Within HSE12, FeCo4Ni(11-20) surface (space group P3m1) (slab thickness = 3.7 Å) (remark: doubtful: the run may have ended in a false, metastable or unconverged electronic or spin state) is found to have a largest spin moment on one atom of 3.350 μB. Within r2SCAN-L, RhSe2O8 (space group C2/m) is found to have a largest spin moment on one atom of 0.560 μB. BaOsF6(11-20) surface (space group R-3) (slab thickness = 7.5 Å) was studied in hybrid DFT (HSE06), where its largest spin moment on one atom equals 1.189 μB. A sheet of CrGe2F6 (space group P-1) (2 layers) was studied in r2SCAN+rVV10, where its largest spin moment on one atom equals 3.326 μB. The (111) surface of Cs2UBr6 (space group Fm-3m) (12.7 Å film) was studied in DFT (PBEsol), where its largest spin moment on one atom equals 1.907 μB. Within N12-SX, CdNiF4(010) surface (space group Cmmm) (slab thickness = 10.4 Å) is found to have a largest spin moment on one atom of 1.798 μB. CuAsF5 (space group C2/c) was studied in DFT (LDA) (remark: not the ground state), where its largest spin moment on one atom equals 0.000 μB. YIr2O6 (space group P-31m) was studied in HSE12s (remark: not the ground state), where its largest spin moment on one atom equals 0.775 μB.